Ni3Sn-type AlLa3 in P63/mmc, (11-20) slab by DFT-r2SCAN => E_vac − E_F 2.58 eV